r²SCAN+rVV10 gives C13H14Cl2N2Pb in P2_1/m, no. 11 an electron effective mass along [010] of 1.4 m₀, an electron effective mass at 13° from the normal to the ab plane of 2.8 m₀ and a me* (13° from [100]) of 3.0 m₀.